Computed values

Compound  Case  Theory  Result
an isolated pair of neutral Ti and Xe atoms  lowest electronic state found, spin-unrestricted  scalar-relativistic r2SCAN  total spin squared ⟨S²⟩ at an interatomic distance of 2 Å 6.01; total spin squared ⟨S²⟩ at an interatomic distance of 2.2 Å 6.01; total spin squared ⟨S²⟩ at an interatomic distance of 2.4 Å 6.00; total spin squared ⟨S²⟩ at an interatomic distance of 2.6 Å 6.00; total spin squared ⟨S²⟩ at an interatomic distance of 2.8 Å 6.00; total spin squared ⟨S²⟩ at an interatomic distance of 3 Å 6.00
Si  B$_\text{i}$ defect, most favourable atomic arrangement for each defect charge  DFT (r2SCAN)  lowest principal value of the elastic dipole tensor for q = -1, E$_{F}$ = E$_{VBM}$ (positive = expansive) -7.2 eV; P$_{2}$ (principal elastic dipole components ordered P$_{1}$ ≤ P$_{2}$ ≤ P$_{3}$, positive = expansive), q = -1, E$_{F}$ = E$_{VBM}$ -6.4 eV; largest elastic dipole eigenvalue at charge -1, Fermi energy at the valence-band maximum (positive if the lattice expands) 14.8 eV